With r2SCAN+rVV10, we obtain for Rb2BaThSe4 (P2/m) a volume of 35.1 Å³ per atom.
With r2SCAN+rVV10, we obtain for BaSrBiAt (R3m) a volume of 44.5 Å³ per atom.